Simulation summary

When an O atom (bonded to 1 In and 3 Zn; 3.84 Å from the defect) at interstitial H (charge +1; as a hydroxyl; nearest metals Zn at 2.5 Å, Ga at 2.6 Å, In at 2.6 Å, Zn at 2.9 Å and In at 3.1 Å) in non-crystalline InGaZnO₄ formed by cooling at 270 kelvin per picosecond is calculated with r2SCAN (remark: not checked against measurements; a learned potential made the glass; without the cell's charged background, about 0.2 eV higher per unit of positive charge; with the core hole its sign may differ), the O 1s binding energy shift without final-state effects, relative to the O average in the defect-free film is -0.51 eV and the initial-state ΔBE(O 1s) vs. the same atom without the defect is -0.03 eV.